Computed values

Task: estimate the r2SCAN with HSE06 band edges result for a N substitutional on Se in monoclinic digallium triselenide (at (0.16, 0.08, 0.38), Wyckoff 4a) (remark: further charges may be stable).
Answer: unpaired electron number in the q = 0 state 1 and unpaired electron number in the q = -1 state 0.00

Task: estimate the r2SCAN+rVV10 with HSE06 band edges result for a Te-on-Hg antisite in magnesium mercury telluride (MgHgTe$_{2}$) (I$\bar{4}$2d) (remark: further charges may be stable).
Answer: unpaired electron number in the q = +2 state 0.00, unpaired electron number in the q = +1 state 1, unpaired electron number in the q = 0 state 0.00 and unpaired electron number in the q = -2 state 0.00

Task: estimate the r2SCAN+rVV10 with HSE06 band edges result for a C-on-F antisite in Sc$_{2}$CF$_{2}$ (P$\bar{3}$m1) (remark: further charges may be stable).
Answer: unpaired electron number in the q = +3 state 0.00, unpaired electron number in the q = +2 state 1, unpaired electron number in the q = +1 state 0.00 and unpaired electron number in the q = -3 state 0.00

Task: estimate the r2SCAN with HSE06 band edges result for a Li vacancy in lithium tantalum niobium oxide (Li$_{4}$TaNb$_{3}$O$_{12}$) (R3) (at (0, 0, 0.25), Wyckoff 3a).
Answer: unpaired electron number in the q = +2 state 1, unpaired electron number in the q = +1 state 0.00 and unpaired electron number in the q = -1 state 0.00

Q: What does r2SCAN+rVV10 with HSE06 band edges give for a Co substitutional on Zn in cadmium zinc selenide (CdZnSe$_{2}$) (R3m)?
A: The unpaired electron number in the q = 0 state is 3.

Q: What does r2SCAN+rVV10 with HSE06 band edges give for a Ge vacancy in Ba$_{2}$GeP$_{2}$ (P2$_{1}$/c)?
A: The unpaired electron number in the q = +2 state is 0.00, the unpaired electron number in the q = +1 state is 1, the unpaired electron number in the q = 0 state is 0.00 and the unpaired electron number in the q = -1 state is 1.

Q: What does r2SCAN+rVV10 with HSE06 band edges give for Cr on Si's site in orthorhombic SiS2 (Ibam)?
A: The unpaired electron number in the q = +1 state is 1, the unpaired electron number in the q = 0 state is 2 and the unpaired electron number in the q = -1 state is 3.

Task: estimate the r2SCAN with HSE06 band edges result for a vanadium substitutional on Bi in SrBi$_{6}$O$_{4}$(PO$_{4}$)$_{4}$ (P$\bar{1}$) (lattice site 2i, frac. coords [0.33, 0.13, 0.51]).
Answer: unpaired electron number in the q = +2 state 0.00, unpaired electron number in the q = +1 state 1, unpaired electron number in the q = 0 state 2, unpaired electron number in the q = -1 state 3 and unpaired electron number in the q = -2 state 4

Q: What does r2SCAN+rVV10 with HSE06 band edges give for F on Se's site in Rb2Pd3Se4 (Fddd)?
A: The unpaired electron number in the q = +1 state is 0.00, the unpaired electron number in the q = 0 state is 1 and the unpaired electron number in the q = -1 state is 0.00.

Q: What does r2SCAN with HSE06 band edges give for a Bi vacancy in potassium bismuth copper sulfide (KBi$_{2}$CuS$_{4}$) (Cmc2$_{1}$) (at (0, 0.35, 0.21), Wyckoff 4a) (remark: further charges may be stable)?
A: The unpaired electron number in the q = +1 state is 0.00, the unpaired electron number in the q = -2 state is 1 and the unpaired electron number in the q = -3 state is 0.00.

Q: What does r2SCAN with HSE06 band edges give for Zn on Cu's site in Sr9Cu2Zn4O14 (C2/m)?
A: The unpaired electron number in the q = +1 state is 0.00, the unpaired electron number in the q = 0 state is 1 and the unpaired electron number in the q = -1 state is 0.00.

Task: estimate the r2SCAN with HSE06 band edges result for a Si substitutional on N in MgCN$_{2}$ (magnesium cyanamide) (P6$_{3}$/mmc) (remark: further charges may be stable).
Answer: unpaired electron number in the q = +3 state 0.00, unpaired electron number in the q = +1 state 0.00, unpaired electron number in the q = 0 state 1 and unpaired electron number in the q = -1 state 0.00